Simulation summary

formula; space group; system; method; remark; result
2H-aluminum nitride; -; substitutional P on the N site; hybrid DFT (HSE06); further charges may be stable; "charge-state transition level (+/0) referenced to the VBM 0.95 eV; charge-state transition level (+/0) under the CBM 4.65 eV"
L12 TaRh3; Pm-3m; (100) surface, ending in TaRh over 2 Rh and, on the other side, ending in 2 Rh over TaRh; DFT (r2SCAN); -; "mean surface excess energy per unit area 2.91 J/m^2; mean direction-averaged surface stress (tensile positive) 2.2 N/m"
RuIn3; P42/mnm; (001) surface, ending in RuIn over In, from the bulk band edges; DFT (r2SCAN); -; VBM depth below vacuum 4.5 eV
LiGeBO4; I-4; Li vacancy defect, in the growth limit that most favours this defect; r²SCAN with HSE06 band edges; further charges may be stable; defect formation energy at mid-gap 0.78 eV
B1 magnesia; -; substitutional B on the Mg site; PBE0; some electrons of B_Mg(-2) may be the host's own; charge-state transition level (-/2-) referenced to the VBM 6.91 eV
K3Ge(OH)S3·H2O; P-1; S on the Ge site; hybrid DFT (HSE06); -; "charge-state transition level (2+/0) referenced to the VBM 1.66 eV; charge-state transition level (2+/0) under the CBM 2.62 eV; charge-state transition level (0/2-) referenced to the VBM 2.94 eV; charge-state transition level (0/2-) under the CBM 1.34 eV"
ScRhZn4 (100) surface; F-43m; Rh-terminated, with 2 Zn beneath, from the bulk band edges; DFT (r2SCAN); -; CBM depth below vacuum 3.7 eV
calcium tartrate (C4H4CaO6); C2/c; Ca vacancy defect; DD-RSH-CAM; further charges may be stable; "charge-state transition level (0/2-) referenced to the VBM 4.66 eV; charge-state transition level (0/2-) under the CBM 4.45 eV"